Simulation summary

Q: What does HSE06 on r²SCAN geometries (VASP) give for S on C's site at the double Shockley stacking fault (6,2) on (0001) in SiC (P6$_3$mc) (4H, Zhdanov symbol read toward the Si-face, q = 0, referenced to its hexagonal site in bulk) (remark: not checked against measurements; the charge may not stay on the guest; a lower structure may be missing)?
A: The E$_{site}$ at d = 0.9 Å from the fault center (cation-face side, cubic layer) is -0.887 eV and the relative energy of the site in a cubic-stacked layer 1.6 Å from the fault centre towards the anion-terminated face is -0.889 eV.